First-principles data

| formula | system | theory | remark | relative energy of the transition structure (zero: neutral passivated defect alone + gaseous H2O) [eV] |
|---|---|---|---|---|
| threefold-coordinated Si atom bonded to two Ge and one O close to the interface between a HfO2/SiO2 bilayer and Si0.75Ge0.25(001) epitaxially strained to Si | 0.4 Å into the Si0.75Ge0.25 from interface 4, the lower (001) face of Si0.75Ge0.25 against SiO2, total charge 0, reaction: among the atoms of Si-Cl + H2O, a step that breaks Si-Cl and forms Si-O, Hf-Cl and Cl-H | r2SCAN+rVV10 | one path at one site in one model; a more direct path may be much lower; not checked against measurements | 0.29 |